Calculated properties

1. cesium molybdenum selenide Cs3Mo3Se4 in P63/m, no. 176: r2SCAN share of Se p in the states at the Fermi level 14 %